First-principles data

* BaMgC2N4 (P2/m): WC (remark: doubtful: it includes the strain energy of another functional's geometry) mixing energy relative to MgCN2 and BaCN2 in the R-3m structure 97.43 meV atom⁻¹